First-principles data

- clean TiN(100) surface, reaction [CH3O]* + Mo(CO)6 → [CH3O]Mo(CO)5* + CO at a full inhibitor layer of trimethoxy(propyl)silane (bound by Si(nPr)(OMe)3 → SiC5H13O2* + CH3O*; 1.7 per nm²), 1.78 nm² cell: rev-vdW-DF2//r²SCAN+rVV10 (remark: not checked against measurements; an unconfirmed saddle) ΔE‡ relative to the separated reactants 0.80 eV, activation energy Ea referenced to the adsorbed state 1.20 eV
- amorphous HfO2 with 6.7 OH per nm², reaction O-[C3H9Si]* + GaMe3 → O-GaMe2* + [C3H9Si]Me (GaMe3 = trimethylgallium) at a full inhibitor layer of (dimethylamino)trimethylsilane (bound by SiMe3(NMe2) + H* → SiC3H9* + C2H7N; 2.5 per nm²), 1.19 nm² cell: r²SCAN+rVV10 (remark: not checked against measurements; one patch of a glass that a learned potential made) ΔE‡ relative to the separated reactants 1.67 eV, activation energy Ea referenced to the adsorbed state 2.48 eV, final-state energy with products adsorbed, relative to reactants at infinite separation -0.32 eV, overall energy change of reaction from isolated reactants to isolated products 0.16 eV
- hydroxylated m-ZrO2(-111) with 4.5 bridging OH/nm², reaction [C2H5O]* + Ru(tmm)(CO)3 → [C2H5O]Ru(tmm)(CO)2* + CO (Ru(tmm)(CO)3 = tricarbonyl(trimethylenemethane)ruthenium) at a full inhibitor layer of ethanol (bound by EtOH + OH* → C2H5O* + H2O; 4.5 per nm²), 1.33 nm² cell: ωB97M-V//r²SCAN+rVV10 (remark: not checked against measurements; an unconfirmed saddle) ΔE‡ relative to the separated reactants 1.57 eV, activation energy Ea referenced to the adsorbed state 2.19 eV
- bare W(110) surface, reaction [Cl]* + Hf(NMe2)4 → NMe2* + [Cl]Hf(NMe2)3 (Hf(NMe2)4 = tetrakis(dimethylamido)hafnium) at a full inhibitor layer of dichlorodimethylsilane (bound by SiMe2Cl2 → SiC2H6* + 2 Cl*; 2.0 per nm²), 1.48 nm² cell: optB88-vdW//r²SCAN+rVV10 (remark: not checked against measurements; from a constrained structure, not a true saddle) ΔE‡ relative to the separated reactants -0.02 eV, activation energy Ea referenced to the adsorbed state 0.90 eV
- Mo(110), with half a layer of O in threefold hollows (2×1), reaction Ru(tmm)(CO)3 → RuC6H6O2* + CO* (Ru(tmm)(CO)3 = tricarbonyl(trimethylenemethane)ruthenium) at a full inhibitor layer of butanethiol (bound by BuSH → C4H9S* + ½ H2; 5.0 per nm²), less one molecule per cell,, 1.82 nm² cell: r²SCAN+rVV10 (remark: not checked against measurements; a higher saddle may lie on the way; an unconfirmed saddle; the reference layer relaxed to a lower form) ΔE‡ relative to the separated reactants 1.69 eV, activation energy Ea referenced to the adsorbed state 2.16 eV, shift of the transition-state energy by the inhibitor, inhibited less uninhibited surface, each at its best site 2.15 eV
- bare Ru(0001) surface, reaction Ru(EtCp)2 → C14H17Ru* + H* (by C-H scission; Ru(EtCp)2 = bis(ethylcyclopentadienyl)ruthenium) at a full inhibitor layer of (diethylamino)trimethylsilane (bound by SiMe3(NEt2) → SiC7H18N* + ½ H2; 1.9 per nm²), 1.57 nm² cell: rev-vdW-DF2//r²SCAN+rVV10 (remark: not checked against measurements; the inhibitors move aside, over an unknown barrier) ΔE‡ relative to the separated reactants 0.73 eV, activation energy Ea referenced to the adsorbed state 1.29 eV, shift of the transition-state energy by the inhibitor, inhibited less uninhibited surface, each at its best site 2.57 eV, final-state energy with products adsorbed, relative to reactants at infinite separation 0.00 eV
- bare amorphous Al2O3, reaction [C6H5N]H* + Ru(EtCp)2 → [C6H5N]Ru(EtCp)* + EtCpH (Ru(EtCp)2 = bis(ethylcyclopentadienyl)ruthenium) at a full inhibitor layer of aniline (bound by aniline → C6H6N* + H*; 2.7 per nm²), less one molecule per cell,, 1.11 nm² cell: ωB97M-V//r²SCAN+rVV10 (remark: not checked against measurements; one patch of a glass that a learned potential made) ΔE‡ relative to the separated reactants 2.75 eV, final-state energy with products adsorbed, relative to reactants at infinite separation 1.36 eV, overall energy change of reaction from isolated reactants to isolated products 2.02 eV
- bare Cu(111), reaction [C2H3O2]* + HfCp2Me2 → Me* + [C2H3O2]Hf(C5H5)2Me* (HfCp2Me2 = bis(cyclopentadienyl)dimethylhafnium) at a full inhibitor layer of acetic acid (bound by AcOH → C2H3O2* + ½ H2; 6.7 per nm²), less one molecule per cell,, 1.48 nm² cell: optB88-vdW//r²SCAN+rVV10 (remark: not checked against measurements; from a constrained structure, not a true saddle) ΔE‡ relative to the separated reactants -0.03 eV, activation energy Ea referenced to the adsorbed state 0.71 eV